{"compound": "HfPtNiZn", "space_group": "I-4m2", "system": "Zr substituting for Hf, 1 in 8", "method": "r2SCAN+SOC", "density of states within about 0.4 eV of the Fermi level [states/eV per atom]": 0.441}
{"compound": "Ba2SrCa", "space_group": "R3m", "system": "(11-20) surface, 4.2 Å film", "method": "hybrid DFT (HSE06)", "work function [eV]": 2.45}
{"compound": "Fr₂MoOCl₅", "space_group": "#107", "system": "(100) surface plane, film thickness 3.6 Å", "method": "BEEF-vdW", "largest spin moment on one atom [μB]": 0.835}
{"compound": "ZrCuSiP", "space_group": "#129", "system": "(100) surface plane, film thickness 5.3 Å", "method": "DFT (r2SCAN)", "surface energy [J/m²]": 2.03}
{"compound": "CoSi", "space_group": "Pnma", "system": "(100) surface, 5.3 Å film", "method": "r2SCAN+rVV10", "work function [eV]": 4.98, "lab value": "CoSi (P213): work function 4.87 eV (polycrystal)"}
{"compound": "Zr2InC", "space_group": "R-3m", "system": "neutral Zr-on-In antisite, 52-atom cell", "method": "r2SCAN+SOC", "density of states within about 0.4 eV of the Fermi level [states/eV per atom]": 0.406}
{"compound": "Ca₃Mg₃In₈", "space_group": "#12", "system": "neutral vacancy on the Mg sublattice (next to 6 In and 2 Mg), 28-site supercell, all Δμ = 0 relative to the elemental phases", "method": "MACE-MPA-0 (machine-learned potential)", "formation energy [eV]": 0.45}
{"compound": "Au₃Cu", "space_group": "#221", "method": "DFT (PBEsol)", "formation energy [eV per atom]": -0.03, "lab value": "Au3Cu (phase not stated): formation enthalpy -16.1 kJ/mol, or -0.0417 eV/atom (298 K)"}
{"compound": "B₅PAs₃Sb", "space_group": "#160", "method": "PET-OMat-S (machine-learned potential)", "shear modulus (Hill average) [GPa]": 109.7, "Young's modulus (Hill average) [GPa]": 254.3, "elastic constant C11 [GPa]": 275.7, "elastic constant C12 [GPa]": 51.54, "elastic constant C13 [GPa]": 39.87, "elastic constant C33 [GPa]": 303.7}
{"compound": "Y₄CNS₂", "space_group": "#164", "system": "neutral vacancy on the N sublattice, supercell size: 32 atoms", "method": "r2SCAN+rVV10", "density of states within about 0.4 eV of the Fermi level [states/eV per atom]": 0.287}
{"compound": "Mg₂NH", "space_group": "#227", "method": "LDA (VWN)", "electron effective mass [electron masses]": 0.39}
{"compound": "SrMg2Cu2Sn2", "space_group": "R-3m", "system": "Ag substituting for Mg, 1 in 8", "method": "DFT (LDA)", "remark": "doubtful: it includes the strain energy of another functional's geometry", "substitution energy [eV]": 0.24}
{"compound": "NaBiTi₂O₆", "space_group": "#99", "system": "neutral vacancy on the Ti sublattice, supercell size: 40 atoms", "method": "DFT (r2SCAN)", "remark": "doubtful", "largest shift of a host atom [Å]": 1.703}
{"compound": "Ba₂In₂Bi₂P", "space_group": "#12", "system": "(010) surface plane, film thickness 6.5 Å", "method": "DFT (r2SCAN)", "work function [eV]": 3.70}
{"compound": "ordered Hf₀.₅Zr₀.₅V₂", "space_group": "#216", "system": "neutral Zr-on-vanadium antisite, 24-site supercell, all Δμ = 0 relative to the elemental phases", "method": "PET-OMat-S (machine-learned potential)", "formation energy [eV]": 0.67}
{"compound": "In₄Ga₃P₆As", "space_group": "#44", "method": "DFT (r2SCAN)", "calculated widest gap near the Fermi level [eV]": 1.188, "calculated gap between filled and empty levels [eV]": 1.188}